DFT results

1. CoIr intermetallic [P4/mmm]: GGA-PBEsol (remark: doubtful: the cell and its end members may not have kept one structure) alloy formation energy referenced to the Fm-3m phases of iridium and cobalt 18.53 meV per atom
2. Co3Ir intermetallic [Pm-3m]: r²SCAN+rVV10 (remark: doubtful: it includes the strain energy of another functional's geometry) alloy formation energy referenced to the Fm-3m phases of iridium and cobalt 54.75 meV per atom